Computed values

Within rev-vdW-DF2//r2SCAN+rVV10, a neutral Ge atom on Si's site in H-passivated 4H-SiC(0001) (lateral cell area of 0.98 nm²) (remark: r2SCAN+rVV10 missed its lab check) is found to have a segregation energy from the fifth atomic layer to the top atomic layer (negative if favourable) of -0.21 eV and a total-energy difference E$_3$ − E$_5$ for segregation from the fifth to the third atomic layer of 0.01 eV.